Calculated properties

rock-salt BrNa (Fm-3m), +2% strain applied along the [110] axis
functional: rSCAN
electron effective mass: 0.32 mₑ

HfLuO6Sb (P312)
functional: TASK
electron effective mass: 0.56 mₑ

I4InK2Na (P2/m)
functional: DFT (PBEsol)
electron effective mass: 0.48 mₑ

AsMg2PSe6 (R3)
functional: r²SCAN+rVV10
electron effective mass: 0.60 mₑ

MgO6SiY2 (I4/m)
functional: r2SCAN meta-GGA
electron effective mass: 0.65 mₑ

C4KNaPt2Rb2 (Cm)
functional: r²SCAN+D3(BJ)
electron effective mass: 0.26 mₑ

LiNaNb2O6 (Pmm2)
functional: DFT-LDA
remark: doubtful
electron effective mass: 0.45 mₑ

Pt3Si2SnTi3 (Imm2)
functional: r2SCAN meta-GGA
remark: doubtful
electron effective mass: 0.59 mₑ

Al2Ga3P3Se3 (Pm)
functional: r2SCAN meta-GGA
remark: doubtful
electron effective mass: 0.25 mₑ

CsN2P (Fd-3m)
functional: DFT (PBEsol)
electron effective mass: 0.42 mₑ

Cu4O4PbSr (I-4m2)
functional: TM
remark: doubtful: the cell isn't fully relaxed
electron effective mass: 0.77 mₑ

Ac2H4S2Sr (I4/mmm)
functional: DFT (PBEsol)
electron effective mass: 0.76 mₑ